DFT results

With GGA-PBE, we obtain for a neutral As-on-In antisite (site 1 of 3) in In3GaAs4 in P1 (32-atom cell, from the pure elements) (remark: doubtful: it includes the strain energy of another functional's geometry) a formation energy E_f of 1.4 eV.
Calculations on a neutral missing I atom (v_I) in CdI2-type ferrous iodide (24-atom cell, I-rich) with MACE-MPA-0 (machine-learned potential) (remark: doubtful: it includes the strain energy of another functional's geometry) yield a formation energy E_f of 0.4 eV.
Calculations on a neutral missing Zr atom (v_Zr) (site 1 of 2) in orthorhombic ordered Hf0.25Zr0.75N in Imm2, No. 44 (32-atom cell, from the pure elements) with r²SCAN yield a formation energy E_f of 4.2 eV.
Calculations on a neutral Ge vacancy (site 6 of 7) in Ge7Sn in Pmn21 (32-atom cell, Ge-rich) with GGA-PBEsol yield a formation energy E_f of 2.0 eV.
With GGA-PBEsol, we obtain for a neutral native N interstitial (N_i) in rock-salt scandium mononitride in Fm-3m, No. 225 (54-atom cell, Sc-rich) a formation energy E_f of 7.6 eV.
Calculations on a neutral missing Al atom (v_Al) in orthorhombic Al2ScN3 in Immm, No. 71 (30-atom cell, from the pure elements) with MACE-MPA-0 (machine-learned potential) yield a formation energy E_f of 5.3 eV.
With MACE-MPA-0 (machine-learned potential), we obtain for a neutral missing Si atom (v_Si) (site 1 of 5) in monoclinic ordered Ge0.5Si2.5N4 in Pm, No. 6 (28-atom cell, from the pure elements) a formation energy E_f of 11.5 eV.
Calculations on a neutral Cl vacancy (5-fold site) in Na6MnCl8 in Fm-3m (30-atom cell, from the pure elements) with GGA-PBE (remark: doubtful: it includes the strain energy of another functional's geometry) yield a formation energy E_f of 4.3 eV.